Calculated properties

Q: What does r2SCAN+rVV10 give for the band of the Si-O stretch of OH bonded to Si (3 modes per cell) at the reacting site before the step O-H* + Si(nPr)(OMe)3 → O-Si(nPr)(OMe)2* + MeOH on amorphous SiO₂ with 4.1 OH/nm² (supercell cross-section 1.5 nm²) (remark: such values missed their lab check in r2SCAN+rVV10; one small patch, and a learned potential made the glass; less sure, as it couples to atoms that were held)?
A: The harmonic wavenumber (intensity-weighted mean) is 953 cm-1 and the harmonic wavenumber with D in place of H is 945 cm-1.

Q: What does rev-vdW-DF2 give for the band of the symmetric C-H stretch of CH3 bonded to three Rh (one mode per cell) at the reacting site after the step InMe3 → InMe2* + Me* on uncovered (111) face of rhodium (supercell cross-section 1.0 nm²) (remark: such values missed their lab check in r2SCAN+rVV10; the product may have lower forms)?
A: The harmonic wavenumber is 2693 cm-1.

Q: What does rev-vdW-DF2 give for the band of the rock of NH2 bonded to Hf (one mode per cell) at the reacting site before the step N-HfCl(NH2)2* + NH3 → N-Hf(NH2)3* + HCl (earlier: HfCl4 binds at N-H and loses Cl as HCl, then NH3 replaces the grafted group's Cl with NH2, releasing HCl (twice)) on β-Si₃N₄(0001) with NH₂ and NH coverages of 6.0 and 6.0 nm⁻² (supercell cross-section 1.5 nm²) (remark: such values missed their lab check in r2SCAN+rVV10; less sure, as it couples to atoms that were held)?
A: The harmonic wavenumber is 626 cm-1.

Q: What does r2SCAN give for the As–Be complex (As(Ga)–Be(Ga)) in GaAs (charge 0, Cs symmetry, local vibrational mode: the 3rd highest of 3)?
A: The harmonic wavenumber is 447 cm-1 and the harmonic wavenumber (64-site cell, one k-point) is 463 cm-1.

Task: estimate the HSE06 at r2SCAN's lattice result for the C–Ga complex (C(O)–Ga(Zr)) in baddeleyite (ZrO₂) (charge +1, at a 3-fold site of O, C1 symmetry, local vibrational mode: the 2nd highest of 2, an asymmetric O-C-O stretch) (remark: its lab check passed, but had no case like this; the structure may be metastable in r2SCAN).
Answer: harmonic wavenumber 941 cm-1

Task: estimate the PBEsol result for the band of the rock of CH3 bonded to Si (mixed with the antisymmetric Si-C stretch of CH3 bonded to Si; the 3rd highest in wavenumber of 3 such; 2 modes per cell) at the reacting site before the step O-SiMe3* + TiCl4 → O-TiCl3* + SiMe3Cl (earlier: SiMe3(NMe2) binds at O-H and loses NMe2 as HNMe2) on hydroxylated α-Al2O3(0001), with 15.3 bridging OH per nm² (1.4 nm² cell) (remark: such values missed their lab check in r2SCAN+rVV10).
Answer: harmonic wavenumber (intensity-weighted mean) 636 cm-1

Task: estimate the PBEsol result for the band of the Ga-O stretch of OH bonded to Ga (one mode per cell) at the reacting site after the step O-SiH3* + H2O → O-SiH2(OH)* + H2 (earlier: SiH3(NiPr2) binds at O-H and loses NiPr2 as HNiPr2) on amorphous InGaZnO₄ with 6.9 OH/nm² (supercell cross-section 1.2 nm²) (remark: such values missed their lab check in r2SCAN+rVV10; one small patch, and a learned potential made the glass; the product may have lower forms).
Answer: harmonic wavenumber 583 cm-1

Task: estimate the RPBE at r2SCAN's lattice result for the Pt–Li complex (Pt(Si)–Liᵢ) in Si (charge -1, Cs symmetry, local vibrational mode: the only one, mainly a stretch of Si-Li) (remark: the ground state's spin is unsure).
Answer: harmonic wavenumber (64-site cell, one k-point) 531 cm-1

Q: What does PBEsol at r2SCAN's lattice give for the Ti–H complex (Ti(Hf)–Hᵢ) in HfZrO₄ (space group Pc) (polar orthorhombic phase, Hf and Zr in alternate (001) planes, charge 0, C1 symmetry, local vibrational mode: the 2nd highest of 3, a bend or wag of H across its bond to O)?
A: The harmonic wavenumber is 848 cm-1.

Q: What does r2SCAN give for the Zr–H complex (Zr(Hf)–Hᵢ) in o-HfO₂ (space group Pca2₁) (charge +1, C1 symmetry, local vibrational mode: the 3rd highest of 3, a bend or wag of H across its bond to O) (remark: may lie within the host's longitudinal optical band)?
A: The harmonic wavenumber is 823 cm-1 and the harmonic wavenumber (¹⁸O in place of ¹⁶O at an O 0.97 Å from the defect's H) is 821 cm-1.

Task: estimate the r2SCAN+rVV10 result for the band of the antisymmetric Co-O stretch of O bonded to three Co and Mo (one mode per cell) at the reacting site after the step MoOCl4 → MoOCl3* + Cl* on uncovered (0001) face of cobalt (supercell cross-section 0.8 nm²) (remark: such values missed their lab check in r2SCAN+rVV10; the product may have lower forms).
Answer: harmonic wavenumber 358 cm-1

Task: estimate the PBEsol result for the band of the rock of CH3 bonded to C (mixed with the symmetric N-C stretch of CH bonded to two C and N; the 5th highest in wavenumber of 8 such; one mode per cell) at the reacting site after the step SiH3(NiPr2) → SiH3* + NiPr2* on uncovered (110) face of molybdenum (supercell cross-section 1.1 nm²) (remark: such values missed their lab check in r2SCAN+rVV10; the product may have lower forms).
Answer: harmonic wavenumber 634 cm-1